Computed values

PET-MAD-S 1.6 (machine-learned potential) gives the neutral Ti_{Sb} defect in hexagonal Ti₄N₂PSb in P6̄m2, hexagonal (supercell size: 32 atoms, reference: pure elements) a defect formation energy of 0.22 eV.